According to r²SCAN + SOC + Boltzmann transport with a constant mean free path, SrRh2Ge2 [I4/mmm] (DFT-r2SCAN optimised crystal structure) (remark: the same calculation in r2SCAN missed its lab check; the mean Hall coefficient's sign depends on the scattering that is assumed) has a low-field ordinary Hall constant at 295 K for a field applied along the a direction (positive if hole-like) of 3.05 ×10⁻¹⁰ m³/C, a low-field ordinary Hall coeff. (295 K, B ∥ c, n-type negative) of -9.93 ×10⁻¹⁰ m³/C and a direction-averaged ordinary low-field Hall coefficient RH at 295 K (negative for electrons) of -1.27 ×10⁻¹⁰ m³/C.

At the PBEsol at r²SCAN's lattice level, C on Si's site next to Sn on Si's site in alpha-quartz SiO2 [P3221] (charge +1, C1 symmetry) shows an interatomic distance d_C–O from the defect C, averaged over 3 adjacent O atoms of 1.286 angstrom.

According to ωB97M-V//ωB97X-D3(BJ), gaseous CH3CF(CH2)CH3 (remark: not checked against measurements) has an adiabatic electron affinity (anion is a weakly bound complex of fragments) of 1.86 eV.

According to DFT-PBEsol, Cu3P [P-3m1] (DFT-r2SCAN optimised crystal structure) (remark: the lattice has imaginary phonons at 295 K in one or more functionals) has a ballistic conductance per unit area across the (0001) plane of 0.482 ×10¹⁵ S/m², a ballistic conductance per unit area across the (10-10) plane of 0.594 ×10¹⁵ S/m², a ballistic conductance per unit area across the (11-20) plane of 0.588 ×10¹⁵ S/m² and a ballistic conductance per unit area across the (10-11) plane of 0.595 ×10¹⁵ S/m².

According to HSE06 on r²SCAN geometries, an O atom (bonded to 3 In; 3.02 Å from the defect) at interstitial H (charge -1; as a hydroxyl; nearest metals In at 2.4 Å, Zn at 2.5 Å, In at 2.5 Å, In at 2.8 Å and In at 2.9 Å) in amorphous In-Ga-Zn-O (In:Ga:Zn = 4:1:1) (remark: such values missed their lab check; a learned potential made the glass; metals trap two of the electrons, and in HSE06 such forms are almost never as stable as charge +1; includes a lasting rearrangement of the glass) has a NQCC C_Q for ¹⁷O of 3.49 MHz.

According to RPBE//r²SCAN+rVV10, the reaction SiH2Cl2(g) → SiHCl2* + H* (dissociative adsorption) at the two atoms of one dimer (bare Si and bare Si) on clean silicon (001) 2×1 surface under an equibiaxial in-plane strain of −3.0% (cell cross-section 2.22 nm² parallel to the surface) (remark: r2SCAN+rVV10 missed its lab check on barriers) has an energy barrier measured from the adsorbed state of 0.25 eV, a saddle-point energy relative to the separated reactants of 0.44 eV, a reverse barrier of 2.00 eV and a maximum uphill energy along the reaction pathway, from any state to any later one of 0.44 eV.

At the r²SCAN+rVV10 level, the etch step *WBr2 + *Br → WBr3(g) (the W is an adatom, and takes Br from the terrace) on W(110) with 0.9 Br/nm² on the terrace (simulation cell with a 1.13 nm² cross-section parallel to the surface) shows a Bader charge of the reacting Br at the TS of -0.53 e.

At the rev-vdW-DF2 level, Al(CH3)3 on the Al-precovered (14.3 atoms nm⁻²), Al/Co-terminated CoAl(110) surface (0.91 nm² of surface per periodic cell) (remark: an adsorbed state may be short-lived; it may split as it lands) shows a shortest adsorbate-surface Al-Al bond length of 2.67 angstrom, a shortest C–Al bond length between adsorbate and surface of 2.13 angstrom and a longest intra-adsorbate Al-C bond length of 2.25 angstrom.

According to ωB97M(2)//PBE0-D3(BJ), the gas-phase reaction Hf(NHEt)(NMe2)3 → HfH(NMe2)3 + HN=CHMe (remark: not checked against measurements; the saddle lies below the separated products) has a one-step enthalpic barrier at 298 K of 156.3 kJ/mol.

At the DFT (LDA) level, a (001) superlattice composed of the perovskites SrTiO3 and LaAlO3 (P4bm phase, stress-free 1/1 cation-layer sequence, a ≤ b along the pseudocubic axes) (remark: not checked against measurements; omits the quantum motion that keeps real SrTiO3 non-polar) shows a mean Ti polar displacement along the a axis of 0.000 angstrom, a mean Ti polar displacement along the b axis of 0.000 angstrom, an average polar displacement of Ti along c of 0.044 angstrom and an ionic polarization P_ion (nominal charges) of 0.5 μC cm⁻².

At the ωB97M-V//ωB97X-D3(BJ) level, the gas-phase dissociative ionization e⁻ + InEt(hmds) → InEt⁺ + hmds + 2 e⁻ (hmds: bis(trimethylsilyl)amido) (remark: not checked against measurements) shows a thermochemical onset at 0 K of 9.08 eV.

According to LAK on r²SCAN geometries, an O atom (bonded to 3 Ga; 3.21 Å from the defect) at an O vacancy (charge 0; the missing O was bonded to 1 In, 1 Ga and 1 Zn; nearest metals Ga at 1.5 Å, In at 1.9 Å, Zn at 3.0 Å, Zn at 3.4 Å and Zn at 3.7 Å) in low-density a-InGaZnO4 (ρ = 5.24 g/cm³) (remark: such values missed their lab check; a learned potential made the glass) has a NQCC C_Q for ¹⁷O of 4.20 MHz.

At the DFT-HSE06 level, a Ge dangling bond (backed by two Si and one Ge) with added H near the interface of SiO2 on relaxed Si0.5Ge0.5(001) (distance from interface 1 into the Si0.5Ge0.5: 1.4 Å) (remark: one site in one model) shows a M_tot (spin) for charge state 0 of 0.00 Bohr magnetons.

According to B3LYP-D4/C-PCM with no outer waters, the aqueous species RuF(OH)4(H2O)⁻ (triplet state, octahedral geometry) has a bond length d(Ru-F) of 1.974 angstrom, a shortest ruthenium–hydroxide bond length of 1.936 angstrom, a longest Ru–OH bond of 1.990 angstrom and a bond length R(Ru–OH₂) of 2.163 angstrom.

At the HSE06 ΔSCF level, a Hf atom (bonded to 5 O at 1.89 to 2.23 Å; 1.4 Å into the amorphous HfO2 from the interface) in a stack of HfO2/GaAs(110) (remark: atoms' shifts narrowly missed their lab check; one small model of the interface; the frozen core made Hf's shifts 21% too large in test molecules) shows a Hf 4f core-electron binding energy shift (ΔCEBE), with the a-HfO2 interior average set to zero of -0.85 eV.

According to r²SCAN-D4//PBE0-D3(BJ), the gas-phase reaction Ru(CH2CHCH2)2(cod) → Ru(cyclo[CH2CH2CHCHCH2CHCHCH])(CH2CHCH2) + CH3CHCH2 (cod: 1,5-cyclooctadiene) (remark: the same calculation in ωB97M-V missed its lab check on main-group barriers) has an enthalpy barrier at 298 K for one step of 239.8 kJ/mol.